Simulation summary

compound, symmetry, theory, remark, mixing enthalpy with respect to R-3 Sn₂O₃ and R-3 Ge₂O₃ [meV atom⁻¹]
Ge1 O3 Sn1, R-3, rev-vdW-DF2, doubtful: two programs disagree under rev-vdW-DF2, 81.45